Calculated properties

r2SCAN meta-GGA gives Zr4CuAl2 (space group I4mm) a Zr 4d partial density of states at the Fermi level per eV per Zr atom of 0.89, a Cu 3d partial density of states at the Fermi level per eV per Cu atom of 0.10 and an Al 3p partial density of states at the Fermi level per eV per Al atom of 0.23.